DFT results

DFT-HSE06 run on a-Si36.36O45.45N18.18, antimony incorporated on the silicon site (SbSi) (remark: this method failed its lab check in oxides; a learned potential made the glass; HSE06 spreads holes too much in silica) finished: standard deviation of the thermodynamic transition level ε(+1/0) with respect to the VBM, over sites = 0.77 eV, standard deviation of the thermodynamic transition level ε(0/-1) with respect to the VBM, over sites = 0.42 eV, standard deviation of the thermodynamic transition level ε(+1/-1) with respect to the VBM, over sites = 0.53 eV
DFT-HSE06 run on a-Hf18.18Si18.18O45.45N18.18, osmium incorporated on the hafnium site (OsHf) (remark: this method failed its lab check in oxides; a learned potential made the glass) finished: standard deviation of the thermodynamic transition level ε(+2/+1) with respect to the VBM, over sites = 0.56 eV, standard deviation of the thermodynamic transition level ε(+1/0) with respect to the VBM, over sites = 0.21 eV, standard deviation of the thermodynamic transition level ε(0/-1) with respect to the VBM, over sites = 0.27 eV, standard deviation of the thermodynamic transition level ε(-1/-2) with respect to the VBM, over sites = 0.46 eV, standard deviation of the thermodynamic transition level ε(+2/0) with respect to the VBM, over sites = 0.32 eV, standard deviation of the thermodynamic transition level ε(0/-2) with respect to the VBM, over sites = 0.34 eV